Within MACE-MPA-0 (machine-learned potential), SrPtSeO6 (P312) is found to have a single-crystal elastic constant C44 of 31.60 GPa, a Poisson's ratio νH in the Hill approximation of 0.301, a longitudinal sound speed in the polycrystalline material of 5.046 km s⁻¹, a shear sound speed (polycrystalline) of 2.691 km s⁻¹ and a Debye temperature from elastic wave velocities of 372.2 K.